First-principles data

Compound & Space group & Case & Method & Remark & Result \\
\hline
SiH(ads) on Pt(111) & - & slab area 1.29 × 10⁻¹⁴ cm² per cell & rev-vdW-DF2 & the surface itself rearranges; at best metastable in rev-vdW-DF2; may be far too high, as forms that rebuild the surface were set aside & ΔE$_f$ per adsorbate at 9.3 nm^-2 vs. SiH$_4$(g) and H$_2$(g), mean -1.68 eV; ΔE$_f$ per adsorbate at 10.1 nm^-2 vs. SiH$_4$(g) and H$_2$(g), mean -1.52 eV \\
ferroelectric orthorhombic HfO$_2$ & - & C–C defect pair (C$_{O}$–C$_{O}$), lowest formation energy configuration for each q & DD-r²SCAN & the supercell may bias an open shell's anisotropy; not checked against measurements & minimum eigenvalue of the elastic dipole tensor P(q = +1), electron chemical potential at the VBM (positive for a defect that expands the host) -2.9 eV; elastic dipole P$_{mid}$ (intermediate eigenvalue, positive for outward expansion of the crystal), charge +1, E$_F$ = VBM 11.6 eV; largest eigenvalue of the defect force-dipole tensor at charge +1, with the Fermi level at the valence band edge (positive when the defect expands the lattice) 24.3 eV \\
Si3N4 on the polar faces of GaN & - & N vacancy (charge +1; 5.5 Å into the amorphous Si3N4 from the interface at the Ga face (0001) of GaN; nearest its centre are Si at 1.3 Å, Si at 1.8 Å and N at 2.5 Å) in a stack & PBEsol on HSE06 geometries & atoms' shifts narrowly missed their lab check; one small model of the interface & initial-state shift in the 2p binding energy of one silicon atom caused by the defect centered 3.4 Å away 0.51 eV; initial-state shift in the 1s binding energy of one nitrogen atom caused by the defect centered 3.5 Å away 0.43 eV; initial-state shift in the 2p binding energy of one silicon atom caused by the defect centered 3.6 Å away 0.18 eV \\
freestanding (001)-oriented tetragonal ZrO$_2$ (P42/nmc) thin film with a thickness of 6 cation layers & - & indexing cell 3.6 Å × 3.6 Å × 5.2 Å, O-to-NH substitution density of 2 per 26 Å² per side & r²SCAN on r²SCAN+rVV10 geometries & not checked against measurements & surface formation energy (mean of both faces, relative to the crystal and free NH3 and H2O at 0 K) 2.9 J m-2; energy with respect to the bulk monoclinic (P21/c) phase and isolated NH$_3$ and H$_2$O molecules at 0 K 849.0 meV per cation; energy of the uncleaved crystal above the bulk monoclinic phase (space group P21/c) 79.8 meV per cation; substitution energy relative to the clean slab, per O replaced by NH, with NH$_3$ as reactant and H$_2$O as by-product (negative if exothermic) 1.191 eV \\
the gas-phase reaction AlCl3 + NH3 → AlCl2(NH2) + HCl & - & - & ωB97M-V//PBE0-D3(BJ) & not checked against measurements & ΔH$_{rxn}$ at 298 K 49.7 kJ mol⁻¹; Gibbs free energy change of the reaction at 298 K and 1 bar 49 kJ mol⁻¹; Gibbs free energy change of the reaction at 500 K and 1 bar 47 kJ mol⁻¹; Gibbs free energy change of the reaction at 700 K and 1 bar 45 kJ mol⁻¹ \\
H interstitial at SiO$_2$/4H-SiC interfaces on the two polar faces & - & 4.6 Å into the 4H-SiC from interface 1, the Si face, (0001), of 4H-SiC against SiO2, bonded to 1 C + 1 Si at charge +1, bonded to 3 Si at charge -1, Fermi level at the VBM of 4H-SiC, against H2 molecules & HISS & one site in one model; its depth differs with its charge; not checked against measurements & formation energy of the defect with charge q = -1 4.50 eV \\
Mo(CH3C(CH2)(CH3)N)((CH3)3CN) adsorbed on Mo(111) & - & - & RPBE//rev-vdW-DF2 & the same calculation in rev-vdW-DF2 missed its lab check & formation energy w.r.t. Mo(s) + CH$_4$(g) + NH$_3$(g) + H$_2$(g) 6.29 eV \\
bare InP(110) & - & etch step *In + *PH2 + HCl(g) → *In-Cl + PH3(g) (HCl turning PH2 into PH3; once the site has reacted with 2 HCl), 1.47 nm² cell & HSE06-D3(BJ)//r²SCAN+rVV10 & not checked against measurements; a better way to the gas may need less; the reference surface relaxed to a lower form & product desorption energy 0.25 eV \\
the reaction Ir(CH2CHCH2)2* + O* → Ir(CH2CHCH2)(CH2CCH2)* + OH* on Ir(111) & - & - & harmonic transition-state theory on optB88-vdW//rev-vdW-DF2 & the same calculation in rev-vdW-DF2 missed its lab check on barriers; the barrier may be far too high, as the path may not begin at the reactant's lowest pose & log10 k$_{fwd}$ (s⁻¹ per site, unit coverages) at 200 °C -1.7; log10 k$_{fwd}$ (s⁻¹ per site, unit coverages) at 300 °C 0.9; log10 k$_{fwd}$ (s⁻¹ per site, unit coverages) at 400 °C 2.8; log10(k$_{rev}$/s⁻¹) at 300 °C, per site at unit coverages 0.9 \\
AlMe2(OiPr) adsorbed on fluorinated α-Al2O3(0001), with 15.3 bridging F per nm² & - & intact molecule, surface coverage 0.73 nm^-2 & RPBE-D3//r²SCAN+rVV10 & not checked against measurements; counts from the monomer, though the vapour can be largely dimers & electronic adsorption energy ΔE$_{ads}$, exothermic negative -0.47 eV \\
w-Al$_{0.75}$Sc$_{0.25}$N with 6.25% Hf and 2.08% compensating vacancies on the cation sublattice & - & film orientation (0001), -1% biaxial strain, Al$_{32}$Sc$_{12}$Hf$_3$N$_{48}$ simulation cell, one quasi-random structure & r2SCAN meta-GGA & not checked against measurements & static dielectric constant perpendicular to c at fixed strain 9.37; ε$_∥$(0) for E ∥ c at fixed strain 14.36 \\
gas-phase dissociative ionization e⁻ + ZnEt2(NH3) → ZnEt(NH3)⁺ + C2H5 + 2 e⁻ & - & - & r²SCAN-D4//ωB97X-D3(BJ) & not checked against measurements & E$_{th}$ (thermochemical, 0 K) 7.63 eV \\
α-cristobalite SiO$_2$(101) slab with single (Q3) silanols at a coverage of 4.9 nm⁻² & - & Hf atom (in C7H10HfN; bonded to N and 6 C, and to 2 O of the surface) of the adsorbed product of the step O-Hf(C5H5)(NMe2)2* → O-Hf(C5H5)(NMeCH2)* + HNMe2 (earlier: HfCp(NMe2)3 binds at O-H and loses NMe2 as HNMe2), adsorbed at an areal density of 0.61/nm² & HSE06 ΔSCF on r²SCAN+rVV10 geometries & not checked against measurements; the product may have lower forms; less sure for a transition metal in a compound & ΔE$_B$(Hf 4f7/2) vs. gas-phase CpHf[N(CH3)2]3 (Hf bonded to 3 N and 5 C) 0.58 eV \\
isolated AlN(10$\bar{1}$0) slab of 3 cation planes built from the P6_3mc wurtzite phase & - & pristine surface & HSE06 on r²SCAN+rVV10 geometries & not checked against measurements; it may have no barrier to the lower form; only metastable & surface formation energy (mean of both faces) 2.3 J m-2; relative energy (bulk P63mc wurtzite taken as zero) 748.2 meV per cation; vacuum-level difference ΔE$_{vac}$ between the two sides (absolute value) 0.01 eV \\
a-Si$_3$N$_4$ with 4.3 NH$_2$/nm² and 4.3 NH/nm² & - & surface N atom (bonded to 3 Si, and to Hf of the adsorbate; 1.5 Å below the adsorbate-free surface's top heavy atom) beside intact adsorbed Hf(OMe)4, adsorbed at an areal density of 0.86/nm² & r²SCAN on r²SCAN+rVV10 geometries & one small patch, and a learned potential made the glass; the surface is metastable, as it has a lower form & ground-state Bader charge of N -2.21 e; Bader charge on core-ionised N, counting the hole's positive charge -1.70 e \\
Cu segregated at the Σ5 (310)[001] symmetric tilt grain boundary in fcc Rh & - & most favorable segregation site, 1 solute per 0.91 nm² & r2SCAN meta-GGA & - & shortest Cu–Rh interatomic distance involving the solute 2.43 Å; Bader charge of solute Cu 0.21 e; Hirshfeld spin moment of the Cu solute 0.00 μ_B; V$_{Voronoi}$ of the Cu solute 13.9 Å^3 \\
C diffusion into the Si-terminated PtSi(011) surface & - & axes b < a < c, 1.3 C atoms/nm², from its most stable site up to 2.37 Å deep to that 2.37 to 4.73 Å deep & rev-vdW-DF2 + harmonic transition-state theory & not checked against measurements; a host atom moved far off its site & log10 k (k in s⁻¹) at 200 °C 3.4; log10 k (k in s⁻¹) at 300 °C 5.1; log10 k (k in s⁻¹) at 400 °C 6.3 \\
low-density amorphous structure of InGaZnO$_4$ at 5.24 grams per cubic centimetre & - & O atom (bonded to 2 In and 2 Zn; 3.13 Å from the defect) at interstitial H (charge -1; as H on metal; nearest metals In at 1.8 Å, In at 2.8 Å, Ga at 3.0 Å, Zn at 3.2 Å and In at 3.3 Å) & HSE06 on r²SCAN geometries & such values missed their lab check; a learned potential made the glass; usually not the lowest form at this charge; includes a lasting rearrangement of the glass & C_Q (e²qQ/h) of ¹⁷O 5.99 MHz \\
α-Ga2O3 & R-3c & Si on Ga's site, charge +1, no free-carrier scattering, 1e20 defects/cm³ & HSE06 (partly with r²SCAN force constants) + T-matrix and Boltzmann transport & the same calculation in r2SCAN missed its lab check on dopants that give free carriers; the defect's scattering is probably a little low & ⟨τ$_{ph}$-def⁻¹⟩ at 1.5 THz 0.52 ns⁻¹; ⟨τ$_{ph}$-def⁻¹⟩ at 2 THz 2.4 ns⁻¹; ⟨τ$_{ph}$-def⁻¹⟩ at 3 THz 30 ns⁻¹; ⟨τ$_{ph}$-def⁻¹⟩ at 4 THz 53 ns⁻¹; ⟨τ$_{ph}$-def⁻¹⟩ at 6 THz 56 ns⁻¹; ⟨τ$_{ph}$-def⁻¹⟩ at 8 THz 84 ns⁻¹ \\
CH$_3$N(CH$_2$)CHC(CH$_2$)O* → CH$_3$NCHC(CH$_2$)O* + CH$_2$* step on the Ni-terminated (100) facet of δ-Ni$_2$Si, indexed with b < a < c & - & - & r²SCAN+rVV10//rev-vdW-DF2 & the same calculation in rev-vdW-DF2 missed its lab check & transition-state energy relative to the adsorbed reactant 1.11 eV \\
extra Cl atom on the surface of free-standing puckered monolayer GeS & - & - & HSE06 hybrid DFT & one charge is never the lowest in HSE06 (negative U); such values missed their lab check & (+1/0) charge transition level above the VBM 1.15 eV; (+1/0) charge transition level below the CBM 1.31 eV; Fermi-level position of the +1/0 charge-state transition, with the vacuum level as zero -4.44 eV; (0/−1) charge transition level above the VBM 1.00 eV; (0/−1) charge transition level below the CBM 1.45 eV; Fermi-level position of the 0/-1 charge-state transition, with the vacuum level as zero -4.59 eV \\
a-InGaO (In:Ga = 1:1) & - & Ga atom (bonded to 5 O at 1.82 to 2.15 Å), non-defective cell, melt-quench realization 1 & r²SCAN with semicore states & such values missed their lab check; a learned potential made the glass & NQCC C_Q for Ga-71 -21.1 MHz \\
zinc-blende AlP & F$\bar{4}$3m, no. 216 & Cu substitutional on Al, N$_{defect}$ = 1e20 cm^-3, charge state -2, free-carrier scattering omitted & HSE06 (partly with r²SCAN force constants) + T-matrix and Boltzmann transport & the same calculation in r2SCAN missed its lab check on dopants that give free carriers; the defect's scattering is probably a little low & phononic thermal conductivity k$_{ph}$ at 200 K 70.9 W/(m K); phononic thermal conductivity k$_{ph}$ at 400 K 38.9 W/(m K); phononic thermal conductivity k$_{ph}$ at 600 K 27.7 W/(m K) \\
As-doped 2H-WSe$_2$ (P63/mmc) with 1.56% of Se sites substituted (5.0×10²⁰ cm⁻³) & - & layered bulk, neutral dopants in a periodic supercell, undoped r2SCAN+rVV10 lattice parameters, without SOC & r²SCAN on r²SCAN+rVV10 geometries & the same calculation in HSE06 missed its lab check & Drude optical mass parallel to c for the rigid valence bands of the undoped host with the same number of holes 1.22 m_e; optical mass for E ⊥ c in the rigid-band model of the undoped crystal at matched hole density 0.778 m_e \\